* TlAc₃O₃ [C2/m]: r²SCAN+rVV10 density 8.87 g/cm³, energy above competing phases 16 meV/atom, cohesive energy 5.93 eV/atom, states at Fermi level 0.22 per eV per atom
* V₂TcSi [F-43m], (110) facet: DFT-PBEsol surface energy 2.47 J/m²
* Pa₃C₂As [P6₃/mmc]: DFT (r2SCAN) energy of formation -0.73 eV per atom
* Ag₂CdSiTe₂Se₂ [C2]: r²SCAN+rVV10 density 5.73 g/cm³, energy above competing phases 60 meV/atom, cohesive energy 3.15 eV/atom
* Sc2Si [Pnma]: DFT (r2SCAN) density 3.33 g/cm³, energy above competing phases 67 meV/atom, cohesive energy 4.89 eV/atom, states at Fermi level 0.39 per eV per atom
* BaSi₃O₇ [Ama2]: DFT (r2SCAN) volume 14.9 Å³ per atom
* Cu₂Al [P6₁22]: DFT (r2SCAN) net moment 0.00 μB per atom
* YPd6Sn [Fm-3m]: DFT (LDA) volume 15.7 Å³ per atom
* Ni₂GeSi [Pmc2₁]: DFT (r2SCAN) calculated band gap 0.00 eV
* Ni₅PdBe₄Zn₃ [I4mm]: DFT (r2SCAN) volume 10.4 Å³ per atom
* Ag16Cd7Mn2Sn7Te24S6I2 [Cm]: r²SCAN+rVV10 energy above competing phases 75 meV/atom, cohesive energy 2.96 eV/atom
* BiAlHf₂Ti₄O₁₆ [P2/c], (010) facet: r²SCAN+rVV10 semilocal ionisation energy 8.31 eV, semilocal electron affinity 6.16 eV
* InSbO4 [P4/m]: hybrid DFT (HSE06) calculated band gap 3.25 eV
* TaWB2 [C2/m]: DFT (r2SCAN) density 14.91 g/cm³, energy above competing phases 11 meV/atom, cohesive energy 7.71 eV/atom, states at Fermi level 0.38 per eV per atom
* SrCaSeS [R3m]: r²SCAN+rVV10 density 3.74 g/cm³, energy above competing phases 30 meV/atom, cohesive energy 4.89 eV/atom
* AgCu3Al4O8 [R-3m]: DFT (r2SCAN) energy of formation -2.25 eV per atom
* TaCoAl [Imma]: DFT (r2SCAN) root-mean-square Fermi velocity 3.27 10⁵ m/s, plasma frequency along a 3.48 eV, plasma frequency along b 3.29 eV, plasma frequency along c 3.38 eV
* W₃ReGa [P4/nmm]: DFT (r2SCAN) bulk modulus 285 GPa
* tristrontium diarsenate [R-3m], (0001) facet: band alignment in G0W0 (on r²SCAN's bands) (remark: about 2.1 eV more on a face of like energy) ionisation energy by G0W0 at the most stable face 6.59 eV, electron affinity by G0W0 at the most stable face -0.81 eV
* Fe₂GaB₂ [Cmmm], compare: mixture: DFT (LDA) volume in LDA 8.57 Å³ per atom, formation energy in LDA -0.287 eV per atom, largest moment on an atom in LDA 0.00 μB
* Cu₂SbAsTe₂ [Pmn2₁], (010) facet, slab: large: DFT (r2SCAN) adsorption energy of H by r2SCAN 0.74 eV
* AgFeCl₃ [R-3]: DFT (r2SCAN) calculated band gap 1.09 eV
* SrSnF₆ [R-3]: DFT (r2SCAN) (remark: or more) electrons' least distance to the next band, among the states near their edge 5.00 eV, electrons' distance to the next band at their edge 5.00 eV, hole mass in the heaviest direction 50 mₑ
* MgHfN₂ [R-3m]: DFT-PBEsol volume 11.1 Å³ per atom